## Br6 Li2 Rb1 Sb1 in #148, substitutional Pb on the Sb site (Pb_Sb), 1 out of 4
LDA results
remark: doubtful
net spin magnetic moment per cell: 0.496 μ_B
maximum site-projected spin moment: 0.079 μ_B

## Al1 As1 B2 P2 in #5, substitutional Se on the P site (Se_P) (next to 2 Al and 2 B), 1 out of 12
r²SCAN results
net spin magnetic moment per cell: 1 μ_B
maximum site-projected spin moment: 0.287 μ_B

## MgCu2SiSe4 in Pmn21, Re substituting for Si, 1 in 4
r2SCAN+D3(BJ) results
net spin magnetic moment per cell: 1 μ_B
maximum site-projected spin moment: 0.554 μ_B

## In6P4AsSb in P3m1, Si substituting for As, 1 in 4
mBEEF results
remark: doubtful: the moment doesn't fit the electron count, so bands are partly filled on this k-mesh
net spin magnetic moment per cell: 0.559 μ_B
maximum site-projected spin moment: 0.052 μ_B

## wolframite nickel tungstate, substitutional H on the O site (H_O) (next to 1 Ni and 2 W), H doping level: 12.5%
r²SCAN results
remark: not the ground state
net spin magnetic moment per cell: 3 μ_B
maximum site-projected spin moment: 1.576 μ_B

## Lu1 O6 Ra2 Sb1 in #225, neutral native Lu interstitial (Luᵢ), 30 atoms per supercell
HLE16 results
remark: doubtful: the moment doesn't fit the electron count, so bands are partly filled on this k-mesh
net spin magnetic moment per cell: 2 μ_B
maximum site-projected spin moment: 0.285 μ_B

## Ga1 Hg5 Mg2 Te8 in #121, large pair separation
r2SCAN+D4 results
remark: doubtful
net spin magnetic moment per cell: 0.500 μ_B
maximum site-projected spin moment: 0.115 μ_B

## CrAsO4 in Pnma, Mg substituting for Cr, 1 in 8
r²SCAN results
net spin magnetic moment per cell: 20 μ_B
maximum site-projected spin moment: 2.522 μ_B

## Cs1 Rb1 Te3 in #9, substitutional As on the Te site (As_Te) (5-fold site), 1 out of 18
revPBE0 results
net spin magnetic moment per cell: 1 μ_B
maximum site-projected spin moment: 0.352 μ_B

## M-yttrium tantalate, substitutional Sr on the Ta site (Sr_Ta), 1 out of 4
r²SCAN results
net spin magnetic moment per cell: 3 μ_B

## Sc4AlN5 in I4/m, neutral N vacancy (next to 1 Al and 5 Sc), 30-atom cell
r²SCAN results
remark: doubtful
net spin magnetic moment per cell: 0.239 μ_B
maximum site-projected spin moment: 0.016 μ_B

## 6H-silicon carbide in #186, substitutional Cd on the Si site (Cd_Si) (site 3 of 3), 1 out of 24
SCAN+rVV10 results
remark: doubtful: the moment doesn't fit the electron count, so bands are partly filled on this k-mesh
net spin magnetic moment per cell: 0.876 μ_B
maximum site-projected spin moment: 0.137 μ_B

## O6 Sc2 Ti1 V1 in #146, neutral Sc-site vacancy (v_Sc) (site 2 of 2), 40 atoms per supercell
PBEsol+SOC results
remark: not the ground state
net spin magnetic moment per cell: 8.993 μ_B
maximum site-projected spin moment: 1.843 μ_B
largest orbital moment magnitude on any atom: 0.069 μ_B

## Li1 Na1 Te1 in #189, substitutional Bi on the Te site (Bi_Te) (next to 6 Li and 3 Na), Bi doping level: 5.56%
LDA results
net spin magnetic moment per cell: 1 μ_B
maximum site-projected spin moment: 0.413 μ_B

## zinc metasilicate ilmenite, substitutional Fe on the Zn site (Fe_Zn), 1 out of 8
r²SCAN results
net spin magnetic moment per cell: 4 μ_B
maximum site-projected spin moment: 3.491 μ_B

## As1 Ba1 H1 Mg1 in #129, neutral As-site vacancy (V_As), 32 atoms per supercell
GGA-PBEsol results
net spin magnetic moment per cell: 0.946 μ_B
maximum site-projected spin moment: 0.015 μ_B

## Li1 O6 Ru1 Sc2 in #14, substitutional Zr on the Sc site (Zr_Sc), 1 out of 8
GGA-PBEsol results
remark: not the ground state
net spin magnetic moment per cell: 11 μ_B
maximum site-projected spin moment: 1.533 μ_B

## Ge1 N2 Sn1 in #46, substitutional Al on the Sn site (Al_Sn), 1 out of 8
HSE results
remark: doubtful
net spin magnetic moment per cell: 0.500 μ_B
maximum site-projected spin moment: 0.087 μ_B

## Cd4 Hg1 S3 Se2 in #8, substitutional Cu on the Cd site (Cu_Cd) (next to 4 Se), 1 out of 12
PBEsol+D3(BJ) results
remark: doubtful
net spin magnetic moment per cell: 0.423 μ_B
maximum site-projected spin moment: 0.117 μ_B

## Ga6 In1 P3 Sb4 in #8, neutral P-on-Ga antisite (P_Ga) (site 3 of 6), 42 atoms per supercell
optPBE-vdW results
remark: doubtful: the moment doesn't fit the electron count, so bands are partly filled on this k-mesh
net spin magnetic moment per cell: 0.833 μ_B
maximum site-projected spin moment: 0.053 μ_B

## Be3CdZn2Te6 in P3m1, Cl substituting for Te (site 2 of 6), 1 in 24
r²SCAN results
remark: doubtful: the moment doesn't fit the electron count, so bands are partly filled on this k-mesh
net spin magnetic moment per cell: 0.556 μ_B
maximum site-projected spin moment: 0.055 μ_B

## cesium hydride in #187, neutral Cs-site vacancy (V_Cs), 36 atoms per supercell
MGGAC results
remark: doubtful: the moment doesn't fit the electron count, so bands are partly filled on this k-mesh
net spin magnetic moment per cell: 0.744 μ_B
maximum site-projected spin moment: 0.024 μ_B

## As1 K1 S3 in #1, substitutional Cl on the S site (Cl_S) (2-fold site), 1 out of 18
r2SCAN+D3(BJ) results
net spin magnetic moment per cell: 1 μ_B
maximum site-projected spin moment: 0.373 μ_B

## CsKIn2I4 in P2/m, neutral Cs vacancy, 32-atom cell
r2SCAN+rVV10 results
net spin magnetic moment per cell: 1 μ_B
maximum site-projected spin moment: 0.355 μ_B

## Cs2 S2 Zn1 in #72, substitutional Ba on the Cs site (Ba_Cs), 1 out of 12
LDA results
remark: doubtful: the run may have ended in a false, metastable or unconverged electronic or spin state
net spin magnetic moment per cell: 0.001 μ_B
maximum site-projected spin moment: 0.000 μ_B

## Zn3S2Te in Cc, P substituting for S (site 1 of 2), 1 in 12
GGA-PBEsol results
remark: doubtful
net spin magnetic moment per cell: 0.496 μ_B
maximum site-projected spin moment: 0.066 μ_B

## Mo2 O6 Ti1 V1 in #146, substitutional Sc on the Ti site (Sc_Ti), 1 out of 4
r²SCAN results
remark: doubtful
net spin magnetic moment per cell: 5.02 μ_B
maximum site-projected spin moment: 1.726 μ_B

## Li2RhO2F in P-3m1, neutral Li vacancy, 54-atom cell
r²SCAN results
net spin magnetic moment per cell: 1 μ_B
maximum site-projected spin moment: 0.102 μ_B

## rhombohedral potassium niobate in #160, substitutional Sn on the Nb site (Sn_Nb), 1 out of 7
r²SCAN results
net spin magnetic moment per cell: 1 μ_B
maximum site-projected spin moment: 0.088 μ_B

## Ge1 Hf2 O8 Ti1 in #3, neutral native Ti interstitial (Tiᵢ), 36 atoms per supercell
vdW-DF-C09 results
net spin magnetic moment per cell: 2 μ_B
maximum site-projected spin moment: 0.854 μ_B

## cesium auride oxide in #194, substitutional N on the O site (N_O), 1 out of 6
mBEEF results
net spin magnetic moment per cell: 0.999 μ_B
maximum site-projected spin moment: 0.654 μ_B

## Cl6 Li2 Rb1 Y1 in #148, neutral native Y interstitial (Yᵢ), 40 atoms per supercell
GGA-PBEsol results
net spin magnetic moment per cell: 1 μ_B
maximum site-projected spin moment: 0.203 μ_B